DFT results

With r2SCAN meta-GGA, we obtain for rhombohedral CrFe3Co4 (No. 166) a largest atomic moment of 3.08 μB, a magnetisation of 2.27 T, a size of the spin polarisation at Fermi level of 74 % and a lead of parallel spins over the best other order of 78 meV per magnetic atom.